DFT results

1. reaction Ru(MeCp)2* + O* → Ru(MeCp)* + cyclo[C(CH3)(O)CHCHCHCH]* on Ru(0001): harmonic transition-state theory on rev-vdW-DF2 (remark: this method missed its lab check on barriers; only an estimate, as no saddle converged) log10 of the forward rate constant in s⁻¹ at 200 °C, per site at unit coverages 2.6, log10 of the forward rate constant in s⁻¹ at 300 °C, per site at unit coverages 4.4, log10 of the forward rate constant in s⁻¹ at 400 °C, per site at unit coverages 5.7, lg(k_rev/s⁻¹) at 300 °C, site-normalised, unit coverages -2.9
2. CCCHCHCCO* dissociation into CCHCHCC* and CO* on Mo(111): harmonic transition-state theory on RPBE//rev-vdW-DF2 (remark: the saddle has no imaginary mode on a rigid slab) log10 of the forward rate coefficient in s⁻¹ at 200 °C 6.7, log10 of the forward rate coefficient in s⁻¹ at 300 °C 7.9, log10 of the forward rate coefficient in s⁻¹ at 400 °C 8.7